| compound | system | functional | density of states N(E) averaged over approximately EF ± 0.2 eV [states/eV per atom] | max. atomic spin moment ms [μB] | magnitude of the largest atomic orbital magnetic moment [μB] |
|---|---|---|---|---|---|
| Heusler MnRh₂Al(110) slab | 4.2 Å film | r²SCAN+SOC | 0.685 | 4.092 | 0.006 |